DFT results

AgCa₂O₆I (R3)
functional: r2SCAN-L
conduction-band effective mass: 0.51 mₑ

AgYCaSrSe₄ (P2/m), (001) biaxial strain, ε = -1.6%
functional: r2SCAN meta-GGA
atomic volume: 25.9 A^3/atom

In4BP4Bi (Imm2)
functional: DFT (PBEsol)
formation energy per atom: 0.10 eV/atom

ZnSnS₂ (P6₃mc)
functional: rVV10
remark: without LO-TO splitting
highest Γ-point phonon frequency: 325 cm⁻¹

PtFeRe (P3m1)
functional: r2SCAN meta-GGA
remark: not the ground state
net magnetization: 1.01 μ_B/atom

Sr₂AsCl (R-3m)
functional: PET-OMat-S (machine-learned potential)
softest optical mode frequency at q = 0 (negative if unstable): 68.24 cm⁻¹

YLaGeSe (R3m)
functional: DFT (PBEsol)
electronic density of states near the Fermi level (within about 0.2 eV): 0.302 states/eV per atom
average band velocity magnitude at E_F: 3.703 10⁵ m/s
Hill shear modulus: 36.13 GPa
VRH-averaged elastic modulus E: 92.09 GPa
C11: 109.5 GPa
C12: 42.44 GPa

Co3Al2Ge (Cmmm)
functional: vdW-DF2
atomic volume: 12.5 A^3/atom

SnNiLuLi (F-43m)
functional: DFT-LDA
formation energy per atom: -0.66 eV/atom

Au₅Sr (F-43m)
functional: DFT-LDA
formation energy per atom: -0.42 eV/atom

InZnLa₂ (Pmm2)
functional: optB88-vdW
electronic density of states near the Fermi level (within about 0.2 eV): 0.938 states/eV per atom
average band velocity magnitude at E_F: 2.494 10⁵ m/s

Cr2Co (Fd-3m), -0.5% biaxial strain in the (111) plane
functional: r2SCAN meta-GGA
atomic volume: 11.2 A^3/atom

Ir8PdPt (P4/m)
functional: LDA (VWN)
electronic density of states near the Fermi level (within about 0.4 eV): 1.086 states/eV per atom

Al₃PdSc₃Si₂ (P-62m)
functional: optB88-vdW
electronic density of states near the Fermi level (within about 0.2 eV): 0.435 states/eV per atom

cotunnite-type lead dibromide (Pnma), 4 GPa
functional: PET-OMAD-S (machine-learned potential)
Hill shear modulus: 12.63 GPa
VRH-averaged elastic modulus E: 34.83 GPa
ν_H: 0.379
longitudinal wave speed c_L in a polycrystal: 2.910 km/s
transverse sound velocity v_t of the polycrystalline aggregate: 1.284 km/s
θ_D from elastic constants: 144.7 K

Ni2Si3 (P63/mmc)
functional: DFT-LDA
atomic volume: 12.6 A^3/atom

V₂Se₂BrCl (Pm)
functional: SOGGA11-X
net magnetization: 0.67 μ_B/atom

CuAg₃ (Pm-3m)
functional: DFT (PBEsol)
formation energy per atom: 0.07 eV/atom

CaK₂H₃F (Immm)
functional: DFT (PBEsol)
atomic volume: 19.0 A^3/atom

NbHf₃N₃ (R3m)
functional: r2SCAN meta-GGA
atomic volume: 13.0 A^3/atom

LiLaCaS₃ (C2/m), same cell size and shape as CaYLiS₃
functional: DFT (PBEsol)
calculated minimum direct band gap: 1.477 eV

SnAlAgTe₄ (I-4)
functional: DD-RSH-CAM
calculated E_g: 1.42 eV

Ir₃CoSb₄Se₄ (R3)
functional: MS-PBEl
atomic volume: 19.4 A^3/atom

Pb2TiSnO6 (P4mm)
functional: MACE-MPA-0 (machine-learned potential)
atomic volume: 13.6 A^3/atom

SnGeSe₄ (C2), -1% [100] uniaxial strain
functional: HSE06 hybrid DFT
c lattice constant: 9.965 angstrom
D_calc: 4.549 g/cc
mean nearest-neighbor separation: 2.393 angstrom
shortest Ge–neighbor distance in the first coordination shell: 2.362 angstrom
maximum first-shell Ge–neighbour separation r_max: 2.363 angstrom
avg. transverse strain ε_T: 0.238 %

Al₂CuCo (Imm2)
functional: PET-OMat-S (machine-learned potential)
atomic volume: 12.5 A^3/atom

rock-salt barium monoxide
functional: LC-ωPBE
atomic volume: 21.0 A^3/atom

potassium bisulfide (P2₁/m)
functional: PBEsol+D3
atomic volume: 21.7 A^3/atom

ScCsO₂ (R-3m)
functional: DFT (PBEsol)
conduction-band effective mass: 0.42 mₑ

Mg3Hf3NiPd5 (Cmm2)
functional: HSE12s
calculated E_g: 0.00 eV

BaZnO2 (Cmcm), -1% biaxial strain in the (010) plane
functional: DFT (PBEsol)
remark: without LO-TO splitting
highest Γ-point phonon frequency: 642 cm⁻¹

Sn₄Te₂S₃Se₃ (P3m1)
functional: r2SCAN+D3(BJ)
atomic volume: 26.8 A^3/atom